Formula, System, Theory, Remark, Quadrupole coupling C_Q of ¹⁷O [MHz]
a-InGaZnO4 at a low density of 5.53 g/cm³, "O atom (bonded to 2 In and 1 Ga at 1.89 to 2.11 Å), quenched, defect-free, sample ID 2", r2SCAN with semicore states, such values missed their lab check; a learned potential made the glass, 4.72